{"formula": "wurtzite-structure Al₀.₆₇Sc₀.₃₃N with 4.17% of its cation sites occupied by B", "case": "fully relaxed, single Al₃₀Sc₁₆B₂N₄₈ SQS", "xc": "DFT (LDA)", "remark": "the same calculation in r2SCAN+rVV10 missed its lab check", "ε∞ (E ⊥ c)": 5.46, "extraordinary component of the high-frequency dielectric tensor, E ∥ c": 5.78}